Simulation summary

Q: What does DFT (PBEsol) give for wurtzite GaAs ([0001] axis strained uniaxially by +3.6%)?
A: The mean ε_trans is -0.517 %.

Q: What does DFT (PBE) give for MoTiCN in P3m1, trigonal ([1-100] axis strained uniaxially by +0.5%)?
A: The mean ε_trans is -0.098 %.

Q: What does DFT (PBE) give for WMoN2 in P-3m1 (-1.5% uniaxial strain along [1-100])?
A: The mean ε_trans is 0.376 %.

Task: estimate the DFT (PBE) result for PbSnGe2 in R3m, rhombohedral ([0001] axis strained uniaxially by -0.5%).
Answer: mean ε_trans 0.107 %

Task: estimate the DFT (PBEsol) result for Cd5S2Se2Te in I-4m2, tetragonal ([001] axis strained uniaxially by -3%).
Answer: mean ε_trans 1.239 %

Task: estimate the DFT (LDA) result for rhombohedral LaAlO3 in R-3c (+2.4% uniaxial strain along [1-100]).
Answer: mean ε_trans -0.561 %

Task: estimate the DFT (PBEsol) result for hcp Ni in P6_3/mmc, hexagonal ([1-100] axis strained uniaxially by -0.8%).
Answer: mean ε_trans 0.237 %

Q: What does DFT (PBE) give for NbTiN2 in P4/mmm, tetragonal ([110] axis strained uniaxially by -1%)?
A: The mean ε_trans is 0.156 %.

Task: estimate the rev-vdW-DF2 result for TaMoSTe3 in P3m1 (-1.2% uniaxial strain along [1-100]).
Answer: mean ε_trans 0.189 %

Task: estimate the DFT (r2SCAN) result for Zr2SrBaO6 in P4/mmm, tetragonal ([001] axis strained uniaxially by +2.4%).
Answer: mean ε_trans -0.456 %

Q: What does DFT (PBE) give for TiNbHf2O8 in P-42m, tetragonal ([001] axis strained uniaxially by +1.6%)?
A: The mean ε_trans is -0.412 %.

Task: estimate the DFT (PBEsol) result for ZnHgSSe in R3m, rhombohedral ([0001] axis strained uniaxially by +1%).
Answer: mean ε_trans -0.306 %

Task: estimate the DFT (PBE) result for TaNbCo6 in P4/mmm (+0.8% uniaxial strain along [001]).
Answer: mean ε_trans -0.248 %

Task: estimate the DFT (PBE) result for Ba2ZrNbO6 in P4/mmm (-4.5% uniaxial strain along [001]).
Answer: mean ε_trans 1.159 %

Q: What does DFT (PBEsol) give for InGaPSb in R3m (+3% uniaxial strain along [11-20])?
A: The mean ε_trans is -0.930 %.

Task: estimate the DFT (PBE) result for Ti4CaS8 in R-3m, rhombohedral ([11-20] axis strained uniaxially by +1%).
Answer: mean ε_trans -0.239 %

Task: estimate the DFT (PBEsol) result for Al4NiPt3 in R3, rhombohedral ([1-100] axis strained uniaxially by -1%).
Answer: mean ε_trans 0.331 %

Q: What does DFT (PBE) give for Al2NP in R3m (-0.75% uniaxial strain along [0001])?
A: The mean ε_trans is 0.168 %.

Task: estimate the PBE+D3(BJ) result for AlBNP in P-6m2, hexagonal ([11-20] axis strained uniaxially by +1%).
Answer: mean ε_trans -0.194 %

Q: What does DFT (PBE) give for MoHfP2 in P-3m1 (+2.4% uniaxial strain along [11-20])?
A: The mean ε_trans is -0.600 %.

Q: What does DFT (PBEsol) give for 4H-SiC in P6_3mc, hexagonal ([0001] axis strained uniaxially by +0.5%)?
A: The mean ε_trans is -0.046 %.

Task: estimate the DFT (PBEsol) result for rutile RhO2 ([110] axis strained uniaxially by +2.25%).
Answer: mean ε_trans -0.376 %

Q: What does DFT (PBE) give for CuRu2P2I2 in F-43m (+0.5% uniaxial strain along [111]) (remark: doubtful)?
A: The mean ε_trans is -0.096 %.

Task: estimate the DFT (PBEsol) result for Mo2W in P-3m1, trigonal ([0001] axis strained uniaxially by -2.4%).
Answer: mean ε_trans 0.799 %

Task: estimate the DFT (PBEsol) result for Hf4N3 in I4/mmm, tetragonal ([001] axis strained uniaxially by -0.75%).
Answer: mean ε_trans 0.172 %

Task: estimate the DFT (PBE) result for CdHgBeTe3 in P3m1 (+0.75% uniaxial strain along [1-100]).
Answer: mean ε_trans -0.230 %

Q: What does DFT (PBEsol) give for rhombohedral Sb in R-3m (-1% uniaxial strain along [11-20])?
A: The mean ε_trans is 0.357 %.

Task: estimate the DFT (LDA) result for YScAlN3 in P3m1 (+2.4% uniaxial strain along [1-100]).
Answer: mean ε_trans -0.577 %

Q: What does DFT (PBE) give for MgZn3S2Se2 in P3m1 (-2.25% uniaxial strain along [0001])?
A: The mean ε_trans is 0.600 %.

Task: estimate the DFT (PBEsol) result for ScIn3Al2N6 in P3m1 (+4.5% uniaxial strain along [0001]).
Answer: mean ε_trans -1.159 %

Q: What does DFT (PBEsol) give for ordered Hg0.5Zn0.5Te in P3m1, trigonal ([0001] axis strained uniaxially by +1%)?
A: The mean ε_trans is -0.272 %.

Q: What does DFT (PBEsol) give for NbTaLi2O6 in R3, rhombohedral ([11-20] axis strained uniaxially by -2.4%)?
A: The mean ε_trans is 0.552 %.